When the gas-phase dissociative electron attachment e⁻ + SeH(SH) → Se(SH) + H⁻ is calculated with CCSD(T)//ωB97X-D3(BJ) (remark: not checked against measurements), the thermochemical onset at 0 K is 2.14 eV. We ran CCSD(T)//ωB97X-D3(BJ) on H atom elimination from AsH(OH) upon gas-phase electron capture to leave the As(OH)⁻ anion (remark: not checked against measurements) and found that its thermochemical onset at 0 K is 2.01 eV. We ran PBE0-D3(BJ)//ωB97X-D3(BJ) on the gas-phase dissociative ionization e⁻ + GeCl(OMe) → Ge(OMe) + Cl⁺ + 2 e⁻ (remark: not checked against measurements) and found that its thermochemical onset at 0 K is 17.27 eV. We ran ωB97M-V//ωB97X-D3(BJ) on the gas-phase ion-pair formation e⁻ + Hf(NH2)(NMe2)3 → Hf(NH2)(NMe2)2⁺ + NMe2⁻ + e⁻ (remark: not checked against measurements) and found that its thermochemical onset at 0 K is 9.05 eV. We ran PBE0-D3(BJ)//ωB97X-D3(BJ) on the gas-phase ion-pair formation e⁻ + Ir(MeCp)(cod) → Ir(MeCp)⁻ + cod⁺ + e⁻ (cod: 1,5-cyclooctadiene) (remark: not checked against measurements) and found that its thermochemical onset at 0 K is 12.63 eV. We ran ωB97M-V//ωB97X-D3(BJ) on the gas-phase dissociative electron attachment e⁻ + AlH(nBu) → AlH⁻ + nBu (remark: not checked against measurements) and found that its thermochemical onset at 0 K is 1.59 eV. When gas-phase dissociative attachment (e + Mo(CO)2(N2) → CO + Mo(CO)(N2)⁻) is calculated with ωB97M-V//ωB97X-D3(BJ) (remark: not checked against measurements; the double hybrid and the other functionals disagree; a ground state's spin is unsure; spin-contaminated), the thermochemical onset at 0 K is 1.28 eV. When electron-impact dissociative attachment of Si(GeH3)Cl3 gas forming Si(GeH3)Cl2 and Cl⁻ is calculated with B2GP-PLYP-D3(BJ)//ωB97X-D3(BJ) (remark: not checked against measurements), the thermochemical onset at 0 K is 1.02 eV. When ZrF4⁻ formation from gaseous ZrF4(PH3) by electron-induced dipolar dissociation with loss of PH3⁺ is calculated with PBE0-D3(BJ)//ωB97X-D3(BJ) (remark: not checked against measurements), the thermochemical onset at 0 K is 9.54 eV. We ran PBE0-D3(BJ)//ωB97X-D3(BJ) on the gas-phase dissociative ionization e⁻ + AlH2(OH2) → AlH(OH2) + H⁺ + 2 e⁻ (remark: not checked against measurements; a structure keeps a stray imaginary mode) and found that its thermochemical onset at 0 K is 15.97 eV. We ran CCSD(T)//ωB97X-D3(BJ) on the gas-phase ion-pair formation e⁻ + Si(allyl)Me3 → SiMe3⁺ + allyl⁻ + e⁻ (remark: not checked against measurements) and found that its thermochemical onset at 0 K is 9.09 eV. We ran CCSD(T)//ωB97X-D3(BJ) on Cl⁺ fragment ion production via e⁻ + AlOCl2 → AlOCl + Cl⁺ + 2e⁻ in the gas phase (remark: not checked against measurements) and found that its thermochemical onset at 0 K is 16.07 eV. We ran PBE0-D3(BJ)//ωB97X-D3(BJ) on electron-induced heterolytic cleavage of gas-phase NbO into the Nb cation and the O anion (remark: not checked against measurements; an atom's spin-orbit lowering may be too small) and found that its thermochemical onset at 0 K is 12.84 eV. We ran CCSD(T)//ωB97X-D3(BJ) on the gas-phase dissociative ionization e⁻ + InBr3(CO) → InBr2(CO) + Br⁺ + 2 e⁻ (remark: not checked against measurements) and found that its thermochemical onset at 0 K is 14.97 eV. We ran B2GP-PLYP-D3(BJ)//ωB97X-D3(BJ) on I atom elimination from GeCl2I upon gas-phase electron capture to leave the GeCl2⁻ anion (remark: not checked against measurements) and found that its thermochemical onset at 0 K is -0.59 eV. When the gas-phase ion-pair formation e⁻ + InBr3(SMe2) → InBr3⁻ + Me2S⁺ + e⁻ is calculated with ωB97M-V//ωB97X-D3(BJ) (remark: not checked against measurements), the thermochemical onset at 0 K is 7.22 eV. We ran CCSD(T)//ωB97X-D3(BJ) on the gas-phase dissociative ionization e⁻ + GaMe(OH2) → Ga(OH2)⁺ + CH3 + 2 e⁻ (remark: not checked against measurements) and found that its thermochemical onset at 0 K is 7.81 eV. We ran PBE0-D3(BJ)//ωB97X-D3(BJ) on the gas-phase ion-pair formation e⁻ + AlMe3(NMe3) → AlMe3⁻ + NMe3⁺ + e⁻ (remark: not checked against measurements) and found that its thermochemical onset at 0 K is 8.70 eV. When the gas-phase dissociative ionization e⁻ + Sb(OMe) → Sb⁺ + OCH3 + 2 e⁻ is calculated with CCSD(T)//ωB97X-D3(BJ) (remark: not checked against measurements; an atom's spin-orbit lowering may be too small), the thermochemical onset at 0 K is 11.16 eV. We ran r2SCAN-D4//ωB97X-D3(BJ) on the gas-phase dissociative electron attachment e⁻ + HfF2(NMe2)2 → HfF2(NMe2) + NMe2⁻ (remark: not checked against measurements) and found that its thermochemical onset at 0 K is 3.38 eV. When the gas-phase dissociative ionization e⁻ + PO2Cl → PO2 + Cl⁺ + 2 e⁻ is calculated with B2GP-PLYP-D3(BJ)//ωB97X-D3(BJ) (remark: not checked against measurements), the thermochemical onset at 0 K is 16.25 eV. We ran PBE0-D3(BJ)//ωB97X-D3(BJ) on gas-phase dissociative attachment (e + CF3CN → CN + CF3⁻) (parent molecule: trifluoroacetonitrile) (remark: not checked against measurements) and found that its thermochemical onset at 0 K is 3.36 eV. We ran r2SCAN-D4//ωB97X-D3(BJ) on the gas-phase dissociative electron attachment e⁻ + GeCl3(acac) → GeCl3⁻ + acac (acac: acetylacetonato) (remark: not checked against measurements) and found that its thermochemical onset at 0 K is -0.86 eV. We ran B2GP-PLYP-D3(BJ)//ωB97X-D3(BJ) on Cl⁺ fragment ion production via e⁻ + CoClBr2 → CoBr2 + Cl⁺ + 2e⁻ in the gas phase (remark: not checked against measurements) and found that its thermochemical onset at 0 K is 14.67 eV. When the gas-phase dissociative electron attachment e⁻ + GaMe2(NEt2) → GaMe2⁻ + NEt2 is calculated with B2GP-PLYP-D3(BJ)//ωB97X-D3(BJ) (remark: not checked against measurements), the thermochemical onset at 0 K is 2.53 eV. We ran r2SCAN-D4//ωB97X-D3(BJ) on the gas-phase ion-pair dissociation e⁻ + RuH2(PF3)4 → RuH(PF3)4⁺ + H⁻ + e⁻ (remark: not checked against measurements) and found that its thermochemical onset at 0 K is 9.73 eV. When the gas-phase dissociative electron attachment e⁻ + In(CH2SiMe3)Cl2 → InCl2⁻ + CH2SiMe3 is calculated with ωB97M-V//ωB97X-D3(BJ) (remark: not checked against measurements), the thermochemical onset at 0 K is -0.51 eV. When the gas-phase dissociative ionization e⁻ + SiH2(SMe2) → SiH2⁺ + Me2S + 2 e⁻ is calculated with B2GP-PLYP-D3(BJ)//ωB97X-D3(BJ) (remark: not checked against measurements), the thermochemical onset at 0 K is 10.05 eV. When H atom elimination from SiH2F upon gas-phase electron capture to leave the SiHF⁻ anion is calculated with ωB97M-V//ωB97X-D3(BJ) (remark: not checked against measurements), the thermochemical onset at 0 K is 1.69 eV. When the gas-phase dissociative electron attachment e⁻ + ZrCl3(SMe) → ZrCl3 + SMe⁻ is calculated with CCSD(T)//ωB97X-D3(BJ) (remark: not checked against measurements), the thermochemical onset at 0 K is 1.80 eV. We ran ωB97M-V//ωB97X-D3(BJ) on the electron-impact fragmentation of Ge(OH)3 gas into the positive ion Ge(OH)2⁺ and the negative ion OH⁻ (remark: not checked against measurements) and found that its thermochemical onset at 0 K is 10.00 eV. We ran B2GP-PLYP-D3(BJ)//ωB97X-D3(BJ) on the gas-phase dissociative ionization e⁻ + GeCl2(PMe3) → GeCl(PMe3)⁺ + Cl + 2 e⁻ (remark: not checked against measurements) and found that its thermochemical onset at 0 K is 9.98 eV.